Computed values

Compound & System & Functional & Remark & Result \\
\hline
gas-phase formation of GeH3NHN(CH3)2 and H2 from GeH4 and (CH3)2NNH2 by protonolysis & - & ωB97M-V//ωB97X-D3(BJ) & - & enthalpy of reaction at 298 K 9.7 kJ mol⁻¹; ΔG$_{rxn}$ (100 °C, 1 bar) 18.4 kJ mol⁻¹; ΔG$_{rxn}$ (200 °C, 1 bar) 20.5 kJ mol⁻¹; ΔG$_{rxn}$ (300 °C, 1 bar) 22.1 kJ mol⁻¹; ΔG$_{rxn}$ (400 °C, 1 bar) 23.5 kJ mol⁻¹ \\
gas-phase reaction MoO$_{2}$(OH)Cl + H$_{2}$O → MoO$_{2}$(OH)$_{2}$ + HCl & - & PBE0-D3(BJ)//ωB97X-D3(BJ) & the same calculation in ωB97M-V missed its lab check on transition metals' reaction enthalpies & enthalpy of reaction at 298 K 27.6 kJ mol⁻¹ \\
metathesis reaction MoI$_{4}$ + BCl$_{3}$ → MoClI$_{3}$ + BCl$_{2}$I in the gas phase & - & PBE0-D3(BJ)//ωB97X-D3(BJ) & not checked against measurements & enthalpy of reaction at 298 K 36.9 kJ mol⁻¹ \\
gas-phase protolysis Pt(acac)2 + (CH3)3CNH2 → Pt((CH3)3CNH)(acac) + Hacac & Hacac: acetylacetone (enol), acac: acetylacetonate & ωB97M-V//ωB97X-D3(BJ) & this method missed its lab check on transition metals' reaction enthalpies & enthalpy of reaction at 298 K 150.4 kJ mol⁻¹; ΔG$_{rxn}$ (100 °C, 1 bar) 137.6 kJ mol⁻¹; ΔG$_{rxn}$ (200 °C, 1 bar) 134.6 kJ mol⁻¹; ΔG$_{rxn}$ (300 °C, 1 bar) 131.6 kJ mol⁻¹; ΔG$_{rxn}$ (400 °C, 1 bar) 128.7 kJ mol⁻¹ \\
gas-phase abstraction Cu(P(CH3)3)(acac) + NH2 → Cu(P(CH2)(CH3)2)(acac) + NH3 & acac: acetylacetonate & r²SCAN-D4//ωB97X-D3(BJ) & the same calculation in ωB97M-V missed its lab check on transition metals' reaction enthalpies & enthalpy of reaction at 298 K -42.5 kJ mol⁻¹ \\
the gas-phase abstraction RhH(PF3)4 + O → Rh(PF3)4 + OH & - & r²SCAN-D4//ωB97X-D3(BJ) & the same calculation in ωB97M-V missed its lab check on transition metals' reaction enthalpies & enthalpy of reaction at 298 K -120.6 kJ mol⁻¹ \\
gas-phase ligand exchange Rh(hfac)(CO)2 + SiH2Cl2 → RhH(CO)2 + SiHCl2OC(CF3)(CHC(CF3)(O)) & hfac: hexafluoroacetylacetonate & PBE0-D3(BJ)//ωB97X-D3(BJ) & not checked against measurements & enthalpy of reaction at 298 K 104.5 kJ mol⁻¹ \\
bimolecular gas-phase insertion step GeH$_{2}$ + SiH$_{2}$Cl$_{2}$ → GeH$_{3}$SiHCl$_{2}$ & - & PBE0-D3(BJ)//ωB97X-D3(BJ) & - & enthalpy of reaction at 298 K -188.9 kJ mol⁻¹ \\